Calculated properties

At the r²SCAN level, scandium cobalt germanide (ScCoGe) [Pnma] (elements: metals) shows a minimum anti-site pair energy of 2.54 eV. According to r²SCAN, Zr35Te [P-6m2] has a modulus of rigidity (G) of 36 GPa and a modulus of elasticity of 95 GPa.